With LDA, we obtain for ordered AlAs₀.₅Sb₀.₅ in R3m, rhombohedral a minimum optical phonon frequency ω_min at the Γ point (imaginary modes negative) of 57.20 cm^-1.
Calculations on Cu₂In₂Se₃S in C2, monoclinic (+1.6% strain applied along the [010] axis) with WC yield a volume of 24 Å³ per atom.